DFT results

Al impurity at the Σ9 (114)[1-10] symmetric tilt grain boundary in body-centered cubic Mo, on a Mo site at a distance of 1.5 Å from the grain boundary plane, 1 solute atom per 0.84 nm² of boundary / r²SCAN (remark: this method missed its lab check) / segregation energy ΔE_seg from a bulk Mo substitutional site (negative if bound): 0.02 eV
manganese at the coincidence-lattice interface between Mo(110) and the Si-terminated (111) face of cubic 3C-SiC, most compressed Mo site, solute density 1/0.84 nm⁻², coincidence cell 6:5, twist 19.5°, ε(SiC) = 2.3%, 0.2% / r²SCAN (remark: not checked against measurements; an idealized interface, with no sites tried inside the SiC) / segregation energy ΔE_seg from a bulk Mo substitutional site (negative if bound): 0.01 eV
Ta at the coincidence interface of Mo(110) with Ta-terminated WC-type TaN(0001), one solute atom per 1.05 nm², matched at 15:14 surface cells, rotated by 0.4°, TaN strained by 1.4% and -0.7% / RPBE (remark: not checked against measurements; an idealized interface, with no sites tried inside the TaN) / min E_seg vs. substitutional solute in bulk Mo (E_seg < 0: segregation favored): 0.05 eV
P at the coincidence interface of Mo(110) with Ti-terminated TiN(111), substituting on the most compressed Mo site, one solute atom per 0.98 nm², matched at 14:13 surface cells, rotated by 0.8°, TiN strained by 0.2% and -2.7% / r²SCAN (remark: not checked against measurements; an idealized interface, with no sites tried inside the TiN) / segregation energy ΔE_seg from a bulk Mo substitutional site (negative if bound): -0.02 eV